Q: What does r2SCAN+rVV10 give for In2HgZnF10 [P-1, triclinic] (remark: doubtful: it includes the strain energy of another functional's geometry)?
A: The alloy formation enthalpy from the C2/c parent compounds ZnInF5 and HgInF5 is 38.15 meV per atom.